{"compound": "Al5P4As", "space_group": "I-4m2", "system": "-1.2% uniaxial strain along [100]", "method": "r2SCAN meta-GGA", "volume per atom [Å³/atom]": 20.8}
{"compound": "ordered Sr2Cd0.5Hg0.5PAs", "space_group": "Pm", "method": "MACE-MPA-0 (machine-learned potential)", "lowest q = 0 optical phonon frequency ν_opt (minus sign if imaginary) [cm-1]": 29.95}